Crystal & Space group & System & Method & Remark & Result \\
\hline
Fe$_2$SnPb$_3$ & Fmm2 & - & DFT (r2SCAN) & - & V/N 22.2 A^3/atom \\
Hf$_3$Zr$_3$AuSb$_2$ (10-10) surface & P-62m & thickness t = 6.7 Å & DFT-PBEsol & - & electron work function 4.01 eV \\
HgSnS (010) surface & P2$_1$/m & thickness t = 11.9 Å & HSEsol & - & electron affinity χ 4.10 eV \\
TaCu$_2$Zn$_3$ (110) surface & P4/mmm & thickness t = 8.0 Å & HSEsol+SOC & doubtful: it includes the strain energy of another functional's geometry & surface energy σ 1.86 J m⁻² \\
Cu3Sn & - & (001) film, about 10 Å thick, with In for the outermost Sn & hybrid DFT (HSE06) & - & average DOS within approximately ±0.2 eV of the Fermi level 0.246 states/eV per atom \\
MgPd$_2$Ga (110) surface & Fm-3m & thickness t = 8.7 Å & DFT (r2SCAN) & - & electron work function 4.50 eV \\
Y$_2$ZnAl & Fm-3m & Mg-for-Zn substitution (MgZn), substituted fraction x = 1/8 & hybrid DFT (HSE06) & - & average DOS within approximately ±0.4 eV of the Fermi level 0.474 states/eV per atom \\
V2WB6 & P6/mmm & (10-10) surface, 9.0 Å film & DFT (r2SCAN) & - & mean NN distance 1.907 angstrom; film thickness (nucleus to nucleus) 7.652 angstrom; shortest interatomic distance 1.708 angstrom \\